Neutral Al(Ga) (site 2 of 2) in GaAlN₂ (space group P3m1, trigonal) (vs. pure elements, 32 atoms/cell) was studied in PBEsol+D3(BJ) (remark: doubtful: it includes the strain energy of another functional's geometry), where its energy of formation equals -1.8 eV.
Within PBE+D3, GaAl₄As₅ (space group Imm2, orthorhombic) is found to have an average volume per atom of 23 Å^3/atom.
La3AgGeS7 (space group P63) was studied in PET-MAD-S 1.6+D3(BJ) (machine-learned potential), where its E_f equals -1.9 eV/atom.
S(Se) in HfTeSe (space group P3m1, trigonal) (1-in-9 replacement) was studied in DFT (LDA), where its density of states N(E) averaged over approximately EF ± 0.4 eV equals 0.222 states/eV per atom.